Calculated properties

Task: estimate the PBEsol result for a (110) slab of Ta$_{5}$Fe (P4/mmm, no. 123) (film 6.7 angstroms in thickness).
Answer: net magnetic moment μ 0.08 Bohr magnetons per atom

Q: What does WC give for a (110) thin film of Mn$_{2}$Fe$_{3}$Co$_{2}$ (around 11 Å in thickness, indices relative to the ordered structure's axes, outermost Co exchanged for Ni)?
A: The net magnetic moment μ is 1.82 Bohr magnetons per atom.